Calculated properties

formula & case & theory & remark & ⁶⁷Zn Fermi contact coupling constant [MHz] & ⁶⁷Zn hyperfine coupling A$_{xx}$ (smallest-magnitude principal value) [MHz] & ⁶⁷Zn HFC tensor principal value of intermediate magnitude [MHz] & largest-magnitude principal value of the ⁶⁷Zn hyperfine tensor [MHz] \\
\hline
amorphous InGaZnO4 (cooled at 3 K/ps) & Zn atom (neighbours O at 1.92, 1.97, 1.97 and 2.12 Å; nearest metal Ga at 2.84 Å; 5.42 Å from the defect) at an O vacancy holding two H (charge +1; as H2; the missing O was bonded to 1 In, 1 Ga and 1 Zn; nearest metals In at 2.1 Å, Zn at 2.4 Å, Zn at 2.9 Å, Ga at 3.0 Å and Ga at 3.2 Å) & HSE06 on r2SCAN geometries & not checked against measurements; a learned potential made the glass; it may ionize in a larger cell; the isotropic part lacks core polarization; this form is never the stable one in HSE06 & 10.1 & 9.6 & 9.8 & 10.8 \\